compound, space group, system, theory, remark, result
gas-phase reaction BHI2 → BI + HI, -, -, RPBE//PBE0-D3(BJ), not checked against measurements, "heat of reaction, ΔH, at 298 K 317.5 kJ/mol"
As substitutional at the S site of freestanding single-layer 1T-SnS2, -, -, HSE, "such sites, shapes and spins missed their lab check", "total spin magnetization for charge state +2 1 μ_B; dNN(As–S), q = +2 2.26 Å; atomic charge of As by Bader partitioning, total charge +2 0.23 e; total spin magnetization for charge state +1 0.0 μ_B; dNN(As–S), q = +1 2.28 Å; atomic charge of As by Bader partitioning, total charge +1 0.08 e"
the reaction Mo(NH2)(OH)* → Mo(NH)(OH)* + H* on Mo/N-terminated β-Mo2N(001), -, -, optB88-vdW//rev-vdW-DF2, the same calculation in rev-vdW-DF2 missed its lab check; the program warned about an electronic state, "ETS − EIS, with the adsorbed reactant as initial state 1.21 eV"
a 5-atom Pd cluster on graphene, -, unreacted with the surface, GGA-PBEsol, the same calculation in r2SCAN+rVV10 missed its lab check, energy of the heaped or upright form less the flat-lying form -1.13 eV
monoclinic HfO2, P21/c, "Sn on Hf's site next to a vacancy of O, on the O site with 3 Hf neighbours at a mean 2.08 Å, net spin 1 μB at charge +1 and 0 μB at charge 0", r²SCAN, one charge is never the lowest (negative U); the host also self-traps holes; such energies were too low in their lab check, "vertical emission energy for recombination of a valence band hole with the defect in charge state 0 0.72 eV; vertical excitation energy from the VBM to the defect level, initial charge state +1 3.27 eV"
glassy InGaZnO4, -, "O atom (neighbours Ga at 1.90 Å (which has 3 O), Ga at 1.94 Å (4 O), Zn at 2.12 Å (3 O), In at 2.27 Å (6 O); 2.58 Å from the defect) at an O vacancy holding two H (charge 0; as two H on metals; the missing O was bonded to 2 Ga and 1 Zn; nearest metals Ga at 1.7 Å, Ga at 1.9 Å, Zn at 2.0 Å, Zn at 3.8 Å and In at 3.9 Å)", HSE06 on r2SCAN geometries, such values missed their lab check; a learned potential made the glass, C_Q (e²qQ/h) of ¹⁷O 4.25 MHz; ηQ 0.79
amorphous SiO2 surface with an OH density of 4.1 nm⁻², -, "reaction O-H* + Hf(MeCp)2Me(OMe) → O-Hf(MeCp)2Me* + MeOH (Hf(MeCp)2Me(OMe) = methoxo(methyl)bis(methylcyclopentadienyl)hafnium) at a full inhibitor layer of butylphosphonic acid (bound by BuPO3H2 + OH* → PC4H10O3* + H2O; 3.4 per nm²), less one molecule per cell,, at a gas pressure of 10 Pa, in a 1.45 nm² simulation cell", transition-state theory on rev-vdW-DF2//r2SCAN+rVV10, "not checked against measurements; a spectator ligand has slipped on or left its metal; from a constrained structure, not a true saddle; one patch of a glass that a learned potential made; the separated products may be too high; the slab has a lower form; with estimated vibrations", "log10(net TOF / s⁻¹) at 150 °C, without competing reactions -15.4; log10(net TOF / s⁻¹) at 250 °C, without competing reactions -13.4; log10(net TOF / s⁻¹) at 350 °C, without competing reactions -12.0"
HfZrO4, P-1, "interstitial As, an ordered alloy, in the growth that favours it most, with chemical potentials relative to the elements of 0 eV for As", r2SCAN with HSE06 band edges, a lower state may be missing; not checked against measurements, formation energy at the VBM for charge state +3 -3.80 eV; formation energy at the VBM for charge state +2 -0.27 eV; formation energy at the VBM for charge state +1 1.87 eV; formation energy at the VBM for charge state -1 9.95 eV; formation energy at the VBM for charge state -2 14.58 eV; formation energy at the VBM for charge state -3 18.60 eV
4-atom palladium nucleus on clean θ-TaN(0001) (Ta-terminated), -, "most stable configuration found, no reaction with the surface", r2SCAN+rVV10, "this method missed its lab check; a larger cell may hold a lower, longer shape; the program warned about an electronic state; the slab's magnetism may be an artefact; this method wrongly makes the bulk metal magnetic", energy per atom above the bulk-metal reference -1.01 eV
gas-phase dissociation SH(NEt2)⁺ → SH⁺ + NEt2, -, -, ωB97M-V//ωB97X-D3(BJ), not checked against measurements, fragmentation energy at 0 K 5.34 eV
CH3I adsorbed on Al/Sc-terminated Al3Sc(111), -, -, detailed balance with unit sticking on optB88-vdW//rev-vdW-DF2, the same calculation in rev-vdW-DF2 missed its lab check on binding energies, common logarithm of the desorption rate coefficient k_des in s⁻¹ at 200 °C 7.0; common logarithm of the desorption rate coefficient k_des in s⁻¹ at 300 °C 8.3; common logarithm of the desorption rate coefficient k_des in s⁻¹ at 400 °C 9.2
the transition state of the gas-phase ligand exchange VOCl3 + Al(CH3)3 → VO(CH3)Cl2 + Al(CH3)2Cl, -, singlet path, ωB97X-D3(BJ), -, absolute value of the imaginary frequency 74 cm⁻¹; additional inter-reactant O–Al bond distance 1.81 Å; bond order (Mayer) of the additional O···Al bonding interaction between the reactants 0.72; Hirshfeld partial charge summed over the first reactant's atoms -0.30 e
4H-silicon carbide, -, "Fe_C defect, at the 2a Wyckoff position with 4 Si nearest neighbours, average distance 1.89 Å", r2SCAN with HSE06 band edges, less sure for a partly filled d or f shell; an unsure finite-size correction; the host's gap may be too narrow; this method missed its lab check, trap level Et − Ev (2+/3+) 0.30 eV; trap depth Ec − Et (2+/3+) 2.84 eV
"Si(100)-(2×1), with one Cl on each dimer atom", -, "etch step (*Si)2SiCl2 + Cl2(g) → (*Si)SiCl3 + *SiCl (Cl2 breaking the Si-Si back bond; once the site has reacted with 1 Cl2), 1.18 nm² cell", transition-state theory on ωB97M-V//r2SCAN+rVV10 with a CCSD(T) cluster correction, r2SCAN+rVV10 missed its lab check on barriers; a lower path may exist; includes the strain of a crowded layer, "lg(r/s⁻¹) per free surface site at 25 °C, starting from the gas at a pressure of 1 Torr -7.2; lg(r/s⁻¹) per free surface site at 250 °C, starting from the gas at a pressure of 1 Torr -3.2; lg(r/s⁻¹) per free surface site at 600 °C, starting from the gas at a pressure of 1 Torr -0.9; log10 of the rate constant (s⁻¹) from the adsorbed state at 25 °C -0.7; log10 of the rate constant (s⁻¹) from the adsorbed state at 250 °C 4.6"
Al2O3 (alumina), -, "O recoil, corundum-type, 4-fold Al coordination, 190-atom cell, T = 0 K, single 46.9 eV recoil event along [0.96 -1 0.04 0.74], 29° from the vector to a bonded neighbor, aimed to pass 0.8 Å from the O atom 2.6 Å ahead", HSE06 on r2SCAN geometries, not checked against measurements, stored defect energy after relaxation 11.09 eV
tetragonal strontium titanate, I4/mcm, "V_O–V_Sr complex, charge +1, spin 1/2, on the O site with 4 Sr and 2 Ti at a mean 2.49 Å, about C1 symmetry, nucleus: O with 2 Ti at 1.86 to 1.95 Å and 3 Sr at 2.76 to 2.84 Å, 2.68 Å from the atom with the most spin", r2SCAN on HSE06 geometries, this charge is never the stable one; some of the distortion may be the host's own, ¹⁷O quadrupole coupling constant -0.82 MHz; spin-up minus spin-down electron count in the atom's Voronoi cell 0.021 electrons